r²SCAN predicts that trigonal TaHfN (tantalum hafnium nitride) (space group P31m, no. 157) has a density of 14.63 g/cm³, a mean distance to the nearest neighbour of 2.191 Å, a lattice constant a of 5.422 Å, a lattice constant c of 4.995 Å and a mean distance from the Hf site to its 3 nearest neighbours of 2.218 Å.
MACE-MPA-0 (machine-learned potential) gives Zn2HfSiO6 (space group R3) a volume of 11 Å³/atom.
HSE06@PBE gives rhombohedral Ga2CS (space group R3m, no. 160) (+2% uniaxial deformation along [0001], cell otherwise fixed) a computed smallest direct gap of 2.000 eV.
AM05 predicts that hexagonal Li6CS (space group P-6m2, no. 187) ((0001) in-plane biaxial strain of +1.5%) has a volume of 13 Å³/atom.